Simulation summary

Within r²SCAN+U+rVV10, BaSrMnGaO5 in Cm is found to have a density ρ of 5.67 g/cm³ and a decomposition energy ΔEd (compound minus competing phases) of 36 meV/atom.